Simulation summary

Within r2SCAN molecular dynamics, the recoil ejection of N from the surface of initially bare cubic TaN(100), then modified (added O: 5.2 per nm²) (N sitting 0.81 Å below the top atom, 3-fold coordinated to substrate Ta, one run after a 10.39 eV kick straight out along the normal, lateral cell area 0.77 nm², 0 K) is found to have a N restoring force (t = 57.82 fs) of 0.34 eV/Å and a N restoring force (t = 73.14 fs) of 0.13 eV/Å. Within LAK on r2SCAN geometries, SiGe:V (F-43m, N_V = 7.3×10²⁰ cm⁻³, 3.12% of Ge sites) (chemically ordered alloy, periodic neutral impurities, r2SCAN lattice of the undoped host, spin-orbit coupling neglected) (remark: not checked against measurements) is found to have a CBM weight on V of 15 % and a CBM exchange splitting ΔE$_{ex}$ (minority − majority) of -0.078 eV. an added Mo atom in a-Hf$_{2}$Si$_{2}$O$_{5}$N$_{2}$ (charge state q = +4, electron chemical potential at midgap, average over the cells' most stable sites) was studied in r2SCAN+rVV10 on r2SCAN geometries (remark: not checked against measurements; a learned potential made the glass), where its E$_{sol}$ (ref. bulk Mo) equals 3.31 eV and its E$_{sol}$ (ref. free Mo atom) equals -2.68 eV. Within rev-vdW-DF2, the band of the O-H stretch of weakly hydrogen-bonded OH bonded to Si (the higher in wavenumber of 2 such; 2 modes per cell) at the reacting site before the step O-H* + Ir(EtCp)(cod) → O-Ir(cod)* + EtCpH (cod = 1,5-cyclooctadiene) on hydroxylated α-cristobalite SiO$_{2}$(101) (single silanols, 4.9 OH/nm²) (supercell cross-section 1.6 nm²) is found to have a bond length averaged over the stretching bonds of 0.976 Å. Within DFT (r2SCAN), an O atom (bonded to 2 In and 1 Ga; 3.77 Å from the defect) at an O vacancy holding one H (charge +1; as H on metal; the missing O was bonded to 4 In; nearest metals In at 2.0 Å, In at 2.2 Å, In at 2.3 Å, In at 2.6 Å and In at 3.6 Å) in indium gallium oxide (amorphous, 2 In per 1 Ga) (remark: not checked against measurements; a learned potential made the glass; without the cell's charged background, about 0.2 eV higher per unit of positive charge; with the core hole its sign may differ) is found to have an O 1s binding energy shift without final-state effects, relative to the O average in the defect-free film of -0.48 eV and an initial-state oxygen 1s core-electron binding energy minus that of the same atom without the defect of 0.10 eV. hexagonal zinc(II) oxide in P6$_{3}$mc (wurtzite phase, sheared on the (0001) plane in the [1-100] direction under 8 GPa constant confining pressure, remaining stresses relaxed, stress and strain measured from the hydrostatically compressed state) was studied in HSE06 on r2SCAN geometries (remark: on a coarse k-mesh that may miss the band edges), where its band-gap energy at the highest point of the r2SCAN stress–strain curve equals 2.43 eV. Within optB88-vdW//rev-vdW-DF2, an adlayer of Me-amd on Al/Cu-terminated θ-CuAl2(101) (1.41 nm² cell, Me-amd: N,N'-dimethylacetamidinate) (remark: not checked against measurements; the surface itself rearranges; may be far too high, as forms that rebuild the surface were set aside) is found to have an adlayer formation energy per adsorbate at 5.0 nm⁻², from CH$_{4}$(g), NH$_{3}$(g) and H$_{2}$(g) of 4.09 eV. Within ωB97M-V/SMD//B3LYP-D4 with no outer waters, the aqueous [Hf(C$_{7}$H$_{4}$O$_{3}$)(OH)$_{2}$(H$_{2}$O)$_{3}$] complex (distorted capped trigonal prismatic, singlet, ligand bound by 1 carboxyl O and 1 phenolic O; ligand, in any protonation state: salicylate) is found to have a Hf–O (ligand phenolic) Wiberg bond order of 0.59, a WBI of the Hf–O bond to the ligand's carboxyl group of 0.55, a lowest Hf–hydroxide bond order (Wiberg) of 0.73, a WBI_max(Hf–OH) of 0.82, a minimum Hf–water Wiberg bond order of 0.29 and a max Wiberg BO for Hf–aqua bonds of 0.32. Within DFT (r2SCAN), brittle cleavage parallel to the (110) crystallographic plane of cubic RuTi in Pm-3m (interlayer spacing 2.17 Å at the cut, mixed Ru/Ti termination on both faces) is found to have an unrelaxed E$_{sep}$ (opening δ = 0.15 Å) of 0.143 J m⁻², an unrelaxed E$_{sep}$ (opening δ = 0.3 Å) of 0.501 J m⁻², an unrelaxed E$_{sep}$ (opening δ = 0.45 Å) of 0.984 J m⁻², an unrelaxed E$_{sep}$ (opening δ = 0.6 Å) of 1.524 J m⁻², an unrelaxed E$_{sep}$ (opening δ = 0.8 Å) of 2.245 J m⁻² and an unrelaxed E$_{sep}$ (opening δ = 1.05 Å) of 3.068 J m⁻². Within PBEsol on rescaled r2SCAN geometries, one S atom captured by the Ta monovacancy in trigonal tantalum heminitride in P-31m (remark: not checked against measurements; the lowest interstitial has a host atom off its site, which may take a high barrier to reach; in the undisturbed crystal it would dissolve less, bind to vacancies more strongly and perhaps move faster) is found to have a common logarithm of the vacancy content per matrix atom that puts half of the S in S–vacancy complexes at 100 °C of -39.9, a common logarithm of the vacancy content per matrix atom that puts half of the S in S–vacancy complexes at 400 °C of -22.5 and a common logarithm of the vacancy content per matrix atom that puts half of the S in S–vacancy complexes at 800 °C of -14.4. Zn diffusion along the Σ5(210)[001] STGB in fcc Ir was studied in DFT (r2SCAN) (remark: this method missed its lab check), where its migration barrier of the Zn_Ir–V_Ir complex in the [001] direction equals 1.53 eV, its migration barrier of the Zn_Ir–V_Ir complex in the [1-20] direction equals 1.85 eV, its E$_{m}$ of the Zn interstitial/interstitialcy along [001] equals 1.56 eV and its E$_{m}$ of the Zn interstitial/interstitialcy along [1-20] equals 2.26 eV. one F atom replacing one O atom in amorphous Ga-Zn oxide (Ga:Zn atomic ratio 1:5) (site average) was studied in HISS (remark: a learned potential made the glass; not checked against measurements), where its reaction energy E$_{r}$ for occupying the vacant O site from ½F$_{2}$ (charge state going from +2 to +1, electron chemical potential at the CBM, negative if downhill) equals -5.63 eV.